We ran optPBE-vdW on Sr2CN2F2 [P-3m1] (-0.5% uniaxial strain along [1-100]) and found that its strain energy per atom is 0.125 meV/atom and its applied uniaxial stress (σ > 0 for tension) is -0.327 GPa. We ran r²SCAN+D3(BJ)-ATM on tetragonal GeLi2RaSe4 [No. 121] ((001) biaxial strain, ε∥ = +1.6%, ε⊥ = 0) and found that its strain energy per atom is 3.808 meV/atom and its avg. in-plane stress (+ = tension) is 1.385 GPa. When trigonal Hg2Mg4SeTe5 [No. 156] (+0.8% [11-20] uniaxial strain) is calculated with PET-OMat-S (machine-learned potential), the strain energy per atom is 0.220 meV/atom and the applied uniaxial stress (σ > 0 for tension) is 0.262 GPa. When Ba2SrAs2 [P-3m1] (+1.5% biaxial strain in the (0001) plane) is calculated with AM05, the strain energy per atom is 2.673 meV/atom and the avg. in-plane stress (+ = tension) is 0.817 GPa.